Computed values

Q: What does vdW-DF3-opt1 give for WAgGa2 (P4/mmm)?
A: The atomic volume is 16 Å³ per atom.

Task: estimate the MACE-MPA-0 (machine-learned potential) result for Ta4Ni7Ir (#12).
Answer: bulk modulus B_0 222 GPa